wurtzite BeO in P63mc, interstitial Mg; DD-RSH-CAM (remark: this charge state isn't settled); distance from the Mg atom to its nearest neighbour, O (charge -4) 1.88 Å
ZrO2 (zirconia) in Pca21, Mg-on-Zr substitution (Mg(Zr)); DFT-r2SCAN; distance from the Mg atom to its nearest neighbour, O (charge 0) 1.97 Å; displacement of the Mg atom from the lattice site (charge 0) 0.31 Å